Task: estimate the r2SCAN+U result for Na$_2$BaCoV$_2$O$_8$ (space group P$\bar{3}$).
Answer: nearest neighbours (V–O) 1.68 Å, nearest neighbours (Co–O) 2.09 Å, nearest neighbours (Na–O) 2.34 Å and nearest neighbours (Ba–O) 2.81 Å

Q: What does r2SCAN+U give for Ba$_3$Zr$_2$VO$_9$ (space group C2/m)?
A: The nearest neighbours (V–O) is 1.88 Å, the nearest neighbours (Zr–O) is 2.06 Å and the nearest neighbours (Ba–O) is 2.86 Å.